DFT results

Formula & Space group & System & Method & Remark & Core-level Ga 2p binding-energy shift (relative to the perfect crystal) [eV] \\
\hline
InGaZnO$_4$ & P2/m, No. 10 & vacancy–Zn complex (VO–ZnGa), Ga and Zn ordered in rows, charge -1, on the O site with 2 Ga at 1.88 to 2.15 Å and 2 Zn at 1.97 Å, atom: Ga with 5 O at 1.86 to 2.20 Å, 3.3 Å from the defect & PBEsol ΔSCF on r2SCAN geometries & such values missed their lab check, which had only other elements & -0.46 \\